Computed values

Na4Sn3F10 (C2/c, no. 15) was studied in r2SCAN meta-GGA, where its magnetization M equals 0.0 Bohr magnetons per atom.

BaIn4Sn4 (I4/mmm, no. 139) was studied in r²SCAN+rVV10, where its magnetization M equals 0.0 Bohr magnetons per atom.

Within r2SCAN meta-GGA, LiGaTeS (Pna21) is found to have a theoretical band gap Eg of 2.6 eV.

Ra2LuSbO6 (Fm-3m, no. 225) was studied in HSE06 hybrid DFT, where its magnetization M equals 0.0 Bohr magnetons per atom.

Within r2SCAN meta-GGA, RbCuF6 (R-3, no. 148) is found to have a magnetization M of 0.0 Bohr magnetons per atom.

Within DFT (PBEsol), Ca8Si19O40F12 (P1, no. 1) is found to have a formation energy of -3.1 eV/atom.

CuAlGeSiAs4 (I-4, no. 82) was studied in r²SCAN, averaged at 300 K, where its average effective mass of holes equals 0.36 m_0.

LiLa3O (Pm-3m, no. 221) (no spin) was studied in r2SCAN meta-GGA, where its formation energy equals -1.2 eV/atom.